Q: What does optB88-vdW//r2SCAN+rVV10 give for the reaction C4H7O2* → C4H7O* + O* at a full inhibitor layer of butanoic acid (bound by nPrCOOH → C4H7O2* + ½ H2; 6.3 per nm²) on pristine Ru(0001) (simulation cell cross-section 1.57 nm²) (remark: r2SCAN+rVV10 missed its lab check on layers' densities and losses; the products may lie far above their lowest places)?
A: The heat of reaction at the DFT energy level (ΔE), to adsorbed products is 1.03 eV.

Task: estimate the optB88-vdW//rev-vdW-DF2 result for Al(CH3)F(a) → Al(CH3)(a) + F(a) on the Mo(321) facet (remark: this method puts whole depositions too far uphill).
Answer: reaction energy with each species adsorbed separately -0.29 eV